[Stillinger-Weber (force field)] Mo4S6TeSe, 2D sheet: alloy formation energy referenced to the corresponding Mo2S3Se and Mo2S3Te sheets = 1.341 meV atom⁻¹